First-principles data

compound, space group, method, result
Sr2Ca7Mg2, C2/m, r2SCAN, Sr 4d contribution to N(EF) in states per eV per Sr atom 1.27; Ca 3d contribution to N(EF) in states per eV per Ca atom 0.83
HfTaIr2, P4/mmm, r2SCAN, Hf 5d contribution to N(EF) in states per eV per Hf atom 0.61; Ta 5d contribution to N(EF) in states per eV per Ta atom 1.05; Ir 5d contribution to N(EF) in states per eV per Ir atom 0.38